{"compound": "reaction Ru(PhEt)(chd)(g) → Ru(s) + PhEt(g) + C6H6(g) + H2(g)", "system": "PhEt: ethylbenzene, chd: 1,3-cyclohexadiene", "method": "RPBE//rev-vdW-DF2", "remark": "this method missed its lab check, putting depositions too far uphill", "reaction energy from total electronic energies [eV]": -1.39, "reaction free energy at 200 °C with each gas at 1 bar [eV]": -3.07, "reaction free energy at 300 °C with each gas at 1 bar [eV]": -3.37, "reaction free energy at 400 °C with each gas at 1 bar [eV]": -3.67}
{"compound": "reaction MoO2Br2(g) + 3 SiH4(g) → Mo(s) + SiBr2(g) + 2 SiH3OH(g) + 2 H2(g)", "method": "optB88-vdW//rev-vdW-DF2", "remark": "this method missed its lab check, putting depositions too far uphill", "reaction energy from total electronic energies [eV]": -0.67, "reaction free energy at 200 °C with each gas at 1 bar [eV]": -1.28, "reaction free energy at 300 °C with each gas at 1 bar [eV]": -1.44, "reaction free energy at 400 °C with each gas at 1 bar [eV]": -1.60}